First-principles data

Formula; Space group; System; Functional; Remark; Result; measured
TmFePd3C; Pnma; -; GGA-PBE; -; "unit-cell parameter a 5.796 Å; b-axis length 5.311 Å; c 11.72 Å"; -
ScYAl2N4; P2/m, monoclinic; -3% biaxial strain in the (010) plane; GGA-PBEsol; -; "unit-cell parameter a 5.161 Å; b-axis length 3.177 Å; c 5.238 Å; theoretical density 5.007 g/cm³; mean NN distance 2.082 Å; shortest center-to-vertex distance in the N coordination polyhedron 2.002 Å"; -
SbGaSe2Te; R3m, rhombohedral; -; r2SCAN+D3(BJ); -; "unit-cell parameter a 3.989 Å; c 28.71 Å; theoretical density 6.007 g/cm³; mean NN distance 2.753 Å"; -
Ni3Sb2PCl; C2, monoclinic; -1% uniaxial strain along [001]; GGA-PBEsol; -; "unit-cell parameter a 10.92 Å; b-axis length 7.765 Å; c 7.611 Å; theoretical density 6.995 g/cm³; mean NN distance 2.300 Å; shortest center-to-vertex distance in the Ni coordination polyhedron 2.139 Å"; -
Nb3Mo3PtAl; R3, rhombohedral; -1% uniaxial strain along [0001]; GGA-PBE; -; "unit-cell parameter a 7.231 Å; c 8.690 Å; theoretical density 9.983 g/cm³; mean NN distance 2.595 Å; shortest center-to-vertex distance in the Mo coordination polyhedron 2.521 Å; maximum first-shell bond length around molybdenum 3.140 Å"; -
Sc3Co9Sn3Si2; P-62m, hexagonal; -; GGA-PBE; -; "unit-cell parameter a 9.090 Å; c 3.379 Å"; -
FeSi-type ruthenium monosilicide; -; -; GGA-PBE; -; "unit-cell parameter a 4.740 Å; theoretical density 8.056 g/cm³; mean NN distance 2.400 Å; shortest Ru–X distance (X any atom) 2.400 Å"; a = 4.703 Å (FeSi type), density = 8.3 g/cm³ (cubic, T^4)
NaTiNBr; R3m; +1.5% biaxial strain in the (0001) plane; GGA-PBEsol; -; "unit-cell parameter a 3.359 Å; c 19.87 Å; theoretical density 4.226 g/cm³; mean NN distance 2.376 Å; shortest center-to-vertex distance in the N coordination polyhedron 2.047 Å; maximum first-shell bond length around nitrogen 2.047 Å"; -
ordered Sc0.8In0.2N; Immm, orthorhombic; +1.5% biaxial strain in the (001) plane; r²SCAN; -; "unit-cell parameter a 3.267 Å; b-axis length 4.612 Å; c 15.91 Å; theoretical density 5.052 g/cm³; mean NN distance 2.256 Å; shortest center-to-vertex distance in the N coordination polyhedron 2.229 Å"; -
Ba2SrTi3O9; Amm2, orthorhombic; -1.5% uniaxial strain along [100]; r²SCAN; -; "unit-cell parameter a 3.896 Å; b-axis length 17.02 Å; c 5.701 Å; theoretical density 5.710 g/cm³; mean NN distance 2.064 Å; shortest center-to-vertex distance in the Sr coordination polyhedron 2.690 Å"; -
HfTiSi2O8; I-4m2, tetragonal; -; GGA-PBE; -; "unit-cell parameter a 6.501 Å; c 5.964 Å; theoretical density 5.409 g/cm³; mean NN distance 1.710 Å; shortest center-to-vertex distance in the Hf coordination polyhedron 2.092 Å; maximum first-shell bond length around hafnium 2.266 Å"; -
Mn2FeCo; Pmm2, orthorhombic; -2% uniaxial strain along [001]; GGA-PBE; doubtful; "unit-cell parameter a 2.486 Å; b-axis length 3.936 Å; c 4.217 Å; theoretical density 9.042 g/cm³; mean NN distance 2.418 Å; shortest center-to-vertex distance in the Mn coordination polyhedron 2.415 Å"; -